Computed values

* α-Al2O3 in R-3c, Pt on Al's site, charge +2, spin 1/2, about C1 symmetry, nucleus: Al with 6 O at 1.84 to 1.97 Å, 3.35 Å from the atom with the most spin: PBEsol on HSE06 geometries e²qQ/h of ²⁷Al -1.66 MHz, site spin magnetisation (Voronoi-cell integration) -0.001 electrons
* wurtzite AlN in P63mc, Zn on Al's site next to Zn on Al's site, charge +1, spin 3/2, about Cs symmetry, nucleus: Al with 4 N at 1.86 to 1.89 Å, 1.89 Å from the atom with the most spin: DFT-HSE06 e²qQ/h of ²⁷Al -4.88 MHz, electric field gradient asymmetry parameter 0.30, site spin magnetisation (Voronoi-cell integration) -0.004 electrons, atomic s spin population ρ$_s$ (PAW sphere) -0.005 electrons, p contribution to the site's PAW-sphere spin magnetisation -0.007 electrons, d contribution to the site's PAW-sphere spin magnetisation 0.007 electrons